Simulation summary

Calculations on free-standing 2H-MoS₂ monolayer with Pd at the S site with rev-vdW-DF2 (remark: a lower bound, as the guest's own compounds aren't counted; not checked against measurements) yield an E_form of the neutral defect, Mo-rich, Pd reference: fcc bulk of 1.34 eV and an E_form of the neutral defect, S-rich, Pd reference: fcc bulk of 2.68 eV.